HSE06@PBE gives a (110)-oriented surface of HgNa<sub>2</sub>O<sub>2</sub> in I4/mmm (7.4 Å film) an EA of 2.74 eV.
DFT-PBEsol gives a (100)-oriented surface of CSi<sub>5</sub> in I-4m2 (5.4 Å film, hydrogen-capped) an EA of 3.90 eV.